First-principles data

| Formula | Symmetry | Functional | 3p-projected electron count per Al site in the occupied bands | EF-referenced center of mass of the occupied Al 3p partial DOS [eV] |
|---|---|---|---|---|
| Ag-Ga-Al compound Ag3Ga3Al2 | C2/m, #12 | r2SCAN | 2.2 | -3.96 |